Computed values

PBEsol run on SrCaGa2 (Amm2) finished: electronic density of states near the Fermi level (within about 0.2 eV) = 0.548 states/eV per atom, ⟨v_F⟩ = 4.737 10⁵ m/s
r²SCAN run on AgZn7Ga4 (P-3m1), neutral Ag-on-Zn antisite (site 2 of 4), 48-atom cell, from the pure elements finished: formation energy E_f = 0.03 eV